| compound | theory | specific resistance [fΩ m²] |
|---|---|---|
| a Σ11(113) grain boundary in Cu with C in hole 1, in a 2-fold cell | LDA (CP2K, unrelaxed, basis: double-ζ polarised) | 0.4897 |
| a (20-21) grain boundary in Ru with S in hole 1 and S for its tight atom | LDA (CP2K, on a learned potential's structure) | 0.7786 |
| (10-11) GB in ruthenium decorated with O in void 1, in a supercell 2 times the size of the base cell | LDA (SIESTA, on a learned potential's structure, basis: double-ζ polarised, transmission mesh ang: 130) | 0.5628 |
| Σ5(310) copper grain boundary with the atom at its most open site removed | r2SCAN (CP2K, on a learned potential's structure) | 0.3493 |
| clean Co Σ3(112) GB | r2SCAN (our DFT code, on a learned potential's structure) | 0.5468 |
| Σ11 CSL boundary in Rh with a (113) boundary plane | r2SCAN (our DFT code, on a learned potential's structure, mesh ang: 40, transmission mesh ang: 200) | 0.2001 |
| (11-23) ruthenium grain boundary | LDA (SIESTA, on a learned potential's structure, single-ζ) | 0.5955 |
| a (10-11) grain boundary in Ru with C in hole 1 and O for its tight atom | LDA (SIESTA, on a learned potential's structure, single-ζ) | 1.012 |